Simulation summary

Formula	System	Functional	Remark	Base-10 logarithm of the uptake rate on Cu(111) relative to SiOCH at 150 °C	Base-10 logarithm of the uptake rate on Cu(111) relative to SiOCH at 250 °C	Base-10 logarithm of the uptake rate on Cu(111) relative to SiOCH at 350 °C
uncovered Cu(111) compared with a SiOCH surrogate, methylated amorphous SiO₂ carrying 2.8 Si-bound CH₃ and 1.4 OH per nm²	initial uptake of RuO4 after the inhibitor acetylacetone (enol) (100 Pa; a full layer wherever it stays), precursor partial pressure 10 Pa	transition-state theory on rev-vdW-DF2//r²SCAN+rVV10 (no better than guessing on published processes)	this method missed its lab check on sticking probabilities; first steps on ideal surfaces, not a film's selectivity; one patch of a glass that a learned potential made; the slab may have a lower form; this approach missed its lab check on selectivity; uptake on Cu(111) may be too high; uptake on SiOCH may be too low	13.8	11.9	10.6